Simulation summary

Q: What does r2SCAN give for an O atom (bonded to 2 In and 2 Zn; 3.64 Å from the defect) at interstitial H (charge +1; as a hydroxyl; nearest metals Zn at 2.5 Å, In at 2.6 Å, In at 2.6 Å, In at 3.0 Å and Zn at 3.2 Å) in amorphous In-Zn oxide (In:Zn = 5:1) (remark: not checked against measurements; a learned potential made the glass; without the cell's charged background, about 0.2 eV higher per unit of positive charge; with the core hole its sign may differ)?
A: The O 1s BE shift (initial state only) vs. mean O BE of the defect-free film is -0.03 eV and the O 1s binding energy shift in the initial-state approximation, relative to the same atom without the defect is 0.01 eV.